First-principles data

Q: What does PBEsol ΔSCF on r2SCAN geometries give for an interstitial H atom neighboring a W vacancy in 2H-tungsten diselenide [P63/mmc, no. 194] (2H polytype, at the measured lattice, charge -1, atom: Se with 2 W at 2.48 Å, 2.6 Å from the defect) (remark: such values missed their lab check, which had only other elements; the ground state's spin is unsure; less sure, as charge may have moved towards the hole)?
A: The change in selenium 3d binding energy from its perfect-crystal value is -1.29 eV.

Q: What does HSE06 ΔSCF on r2SCAN geometries give for a Se substitutional neighboring a Ga substitutional in silicon (Si) (charge +1, atom: Se with 3 Si at 2.46 to 2.47 Å and 1 Ga at 2.65 Å, part of the defect) (remark: such values missed their lab check, which had only other elements; one k-point can split like atoms by about 0.3 eV; less sure, as charge may have moved towards the hole)?
A: The Se 3d binding energy minus that of selenium substituting for silicon in charge state 0 is 0.85 eV.